Computed values

wurtzite MgTe (space group P63mc) / HSE06, on the structure from HSEsol, of the electrons alone, at long wavelengths / refractive index in HSE06: 2.233 / birefringence in HSE06: 0.022
Cl2 Hg3 S2 (space group No. 12) / r2SCAN / net moment: 0.00 μB per atom
As1 Nb1 Ti1 (space group No. 62) / r2SCAN / net moment: 0.00 μB per atom
K2PdF6 (space group P-3m1) / r²SCANh / net moment: 0.00 μB per atom
Ru3 Sc1 Sn2 (space group No. 164) / r2SCAN / volume: 16.2 Å³ per atom
Cl6 Fe2 Rb1 (space group No. 156) / r²SCAN+U / density: 2.62 g/cm³ / energy above competing phases: 37 meV/atom
F1 Hg1 I1 (space group No. 129) / r²SCAN+D3 / volume: 22.9 Å³ per atom
F4 Mn1 Sn1 (space group No. 109) / r2SCAN / largest altermagnetic splitting: 0.29 eV / mean altermagnetic splitting: 0.046 eV / lead of the best altermagnetic order over the best other: 10.0 meV per magnetic atom
CuBe2AlSe4 (space group I-4) / r2SCAN / volume: 19.3 Å³ per atom
strontium hydroxide (space group No. 44) / r²SCAN+rVV10 / volume: 11.2 Å³ per atom
Ag2 Pb1 Se3 (space group No. 36) / r²SCAN+rVV10 / volume: 28.4 Å³ per atom
KYbO2 (space group I-42d) / r2SCAN / density: 5.18 g/cm³ / energy above competing phases: 202 meV/atom / cohesive energy: 4.71 eV/atom [experiment: KYbO2 (α-NaFeO2 type, R-3m): density 6.61 g/cm³ (X-ray density)]
Sc3Pt4Al2 (space group P-62m) / r2SCAN / calculated band gap: 0.00 eV
Cr2 Fe1 K1 O8 (space group No. 12) / r²SCAN+U / energy of formation: -1.80 eV per atom
Rh7 Sc4 Si6 (space group No. 229) / PBEsol / net moment: 0.00 μB per atom
Rb3LuF6 (space group Fm-3m) / r2SCAN / energy of formation: -3.50 eV per atom